DFT results

r²SCAN+rVV10 run on OH-terminated amorphous InGaZnO4 (6.9 OH nm⁻²), band of the torsion of CH3 bonded to C (mixed with the skeletal bend at N bonded to two C and Si; one mode per cell) at the reacting site before the step O-SiH2(NEt2)* + H2O → O-SiH2(OH)* + HNEt2 (earlier: SiH2(NEt2)2 binds at O-H and loses NEt2 as HNEt2), slab model with a cell area of 1.2 nm² (remark: not checked against measurements; one small patch, and a learned potential made the glass) finished: infrared intensity (per cell, field normal to the surface) = 0.6 km/mol
PBEsol run on Si(110) covered with hydrogen except at the reacting site, band of the Si-H stretch of SiH bonded to three Si (4 modes per cell) beside the reacting site before the step SiCl4(g) → SiCl3* + Cl* (at two bonded surface atoms (bare Si and bare Si)), slab model with a cell area of 1.3 nm² (remark: not checked against measurements) finished: infrared intensity (per cell, field normal to the surface) = 29 km/mol
r²SCAN+rVV10 run on Ru(0001) covered by a quarter monolayer of hcp-hollow O in a (2×2) structure, band of the skeletal bend at N bonded to two C and Ti (mixed with the skeletal bend at Ti bonded to three N, two O and three Ru; 2 modes per cell) at the reacting site after the step Ti(NMe2)4 → Ti(NMe2)3* + NMe2*, slab model with a cell area of 1.0 nm² (remark: not checked against measurements; the product may have lower forms) finished: infrared intensity (per cell, field normal to the surface) = 0.9 km/mol
rev-vdW-DF2 run on Q³ α-cristobalite SiO2(101) surface (4.9 SiOH nm⁻²), band of the bend of OH bonded to Si (mixed with the Si-O stretch of OH bonded to Si; motion of the slab's own bonds; 5 modes per cell) at the reacting site after the step Sn-O-H* + HfCl4 → Sn-O-HfCl3* + HCl (earlier: SnCl4 binds at O-H and loses Cl as HCl, then H2O replaces the grafted group's Cl with OH, releasing HCl (three times)), slab model with a cell area of 1.6 nm² (remark: not checked against measurements; the product may have lower forms) finished: infrared intensity (per cell, field normal to the surface) = 210 km/mol
r²SCAN+rVV10 run on Ge(100)-(2×1), with one H on each dimer atom, band of the C-C stretch of CH3 bonded to C (mixed with the rock of CH3 bonded to C; one mode per cell) at the reacting site after the step Ge-H* + Hf(NEtMe)4 → Ge-NEtMe* + HfH(NEtMe)3, 1.3 nm² cell (remark: not checked against measurements; the product may have lower forms) finished: infrared intensity (per cell, field normal to the surface) = 0.2 km/mol
rev-vdW-DF2 run on β-Si3N4(0001) functionalized with NH2 at 6.0/nm² and NH at 6.0/nm², band of the symmetric N-H stretch of weakly hydrogen-bonded NH2 bonded to Hf and Si (the higher in wavenumber of 2 such; one mode per cell) at the reacting site before the step N-HfCl(NH2)2* + NH3 → N-Hf(NH2)3* + HCl (earlier: HfCl4 binds at N-H and loses Cl as HCl, then NH3 replaces the grafted group's Cl with NH2, releasing HCl (twice)), slab model with a cell area of 1.5 nm² (remark: not checked against measurements) finished: infrared intensity (per cell, field normal to the surface) = 0.0 km/mol
rev-vdW-DF2 run on hydroxylated alpha-Al2O3 (0001) carrying 15.3 × 10¹⁴ bridging OH/cm², band of the bend of OH bonded to two Al (mixed with the rock of CH3 bonded to Al; the 4th highest in wavenumber of 4 such; one mode per cell) at the reacting site after the step O-SiMe3* + AlMe3 → O-AlMe2* + SiMe4 (earlier: SiMe3(NMe2) binds at O-H and loses NMe2 as HNMe2), slab model with a cell area of 1.4 nm² (remark: not checked against measurements; the product may have lower forms; less sure, as it couples to atoms that were held) finished: infrared intensity (per cell, field normal to the surface) = 0.5 km/mol
r²SCAN+rVV10 run on OH-terminated amorphous HfO2 (6.7 OH nm⁻²), band of the bend of OH bonded to two Hf (the 2nd highest in wavenumber of 7 such; one mode per cell) at the reacting site after the step O-HfCl3* + H2O → O-HfCl2(OH)* + HCl (earlier: HfCl4 binds at O-H and loses Cl as HCl), slab model with a cell area of 1.2 nm² (remark: not checked against measurements; one small patch, and a learned potential made the glass; the product may have lower forms) finished: infrared intensity (per cell, field normal to the surface) = 0.0 km/mol
r²SCAN+rVV10 run on pristine Rh(111) slab, band of the symmetric Rh-O stretch of O bonded to C and three Rh (mixed with the motion of the slab's own bonds; skeletal bend at Rh bonded to O and 9 Rh; one mode per cell) at the reacting site before the step OMe* → O* + CH3* (earlier: OMe is adsorbed alone), slab model with a cell area of 1.0 nm² (remark: not checked against measurements) finished: infrared intensity (per cell, field normal to the surface) = 1.2 km/mol
PBEsol run on Si0.5Ge0.5(100) bearing OH at the Si end and H at the Ge end of each dimer, zigzagging along the dimer row, band of the rock of CH3 bonded to N (the 3rd highest in wavenumber of 3 such; 6 modes per cell) at the reacting site after the step O-H* + Hf(NMe2)4 → O-Hf(NMe2)3* + HNMe2, slab model with a cell area of 1.2 nm² (remark: not checked against measurements; one random arrangement of the alloy; the product may have lower forms; rough, from few k-points) finished: infrared intensity (per cell, summed over both in-plane directions) = 5.4 km/mol
PBEsol run on bare Ir(111), band of the antisymmetric Ir-O stretch of O bonded to three Ir (2 modes per cell) at the reacting site after the step RuO4 → RuO3* + O*, 1.0 nm² cell (remark: not checked against measurements; the product may have lower forms) finished: infrared intensity (per cell, field normal to the surface) = 0.0 km/mol
r²SCAN+rVV10 run on pristine Cu(111) slab, band of the skeletal bend at CH bonded to two C (mixed with the skeletal bend at C bonded to two C and N; the 3rd highest in wavenumber of 5 such; one mode per cell) at the reacting site after the step aniline → NHPh* + H* (aniline dissociates at a bond to H), slab model with a cell area of 0.9 nm² (remark: not checked against measurements; the product may have lower forms) finished: infrared intensity (per cell, field normal to the surface) = 6.7 km/mol
r²SCAN+rVV10 run on clean (001) surface of Si0.75Ge0.25, 2×1-reconstructed, band of the scissor of AsH2 bonded to Si (one mode per cell) at the reacting site after the step AsH3(g) → AsH2* + H* (at the two atoms of one dimer (bare Si and bare Si)), slab model with a cell area of 2.4 nm² (remark: not checked against measurements; the product may have lower forms) finished: infrared intensity (per cell, field normal to the surface) = 1.0 km/mol
r²SCAN+rVV10 run on pristine GaN(10-10), band of the rock of CH3 bonded to N (the highest in wavenumber of 3 such; one mode per cell) at the reacting site after the step SiMe3(NMe2) → SiMe3* + NMe2*, slab model with a cell area of 1.0 nm² (remark: not checked against measurements; the product may have lower forms) finished: infrared intensity (per cell, field normal to the surface) = 5.5 km/mol
rev-vdW-DF2 run on bare Mo(110), band of the bend of CH bonded to two C and N (the higher in wavenumber of 2 such; 2 modes per cell) at the reacting site after the step SiH3(NiPr2) → SiH3* + NiPr2*, 1.1 nm² cell (remark: not checked against measurements; the product may have lower forms) finished: infrared intensity (per cell, field normal to the surface) = 7.3 km/mol
rev-vdW-DF2 run on La2O3(0001) (hexagonal, hydroxylated, 10.0 OH/nm²), band of the Hf-Cl stretch of Cl bonded to Hf (one mode per cell) at the reacting site after the step O-H* + O-HfCl3* → (O)2HfCl2* + HCl (earlier: HfCl4 binds at O-H and loses Cl as HCl), slab model with a cell area of 1.2 nm² (remark: not checked against measurements; one of several forms of this termination; the product may have lower forms; less sure, as it couples to atoms that were held) finished: infrared intensity (per cell, field normal to the surface) = 41 km/mol
PBEsol run on GaAs(110), with one OH on each top Ga and one H on each top As, band of the O-H stretch of OH bonded to Ga (2 modes per cell) at the reacting site after the step O-H* + MoO2Cl2 → O-MoO2Cl* + HCl, 1.4 nm² cell (remark: not checked against measurements; the product may have lower forms) finished: infrared intensity (per cell, field normal to the surface) = 44 km/mol
PBEsol run on bare W(110), band of the Mo-Cl stretch of Cl bonded to Mo and W (one mode per cell) at the reacting site after the step MoCl4* → MoCl3* + Cl* (earlier: MoCl5 dissociates at its bond to Cl), 1.1 nm² cell (remark: not checked against measurements; the product may have lower forms) finished: infrared intensity (per cell, field normal to the surface) = 2.0 km/mol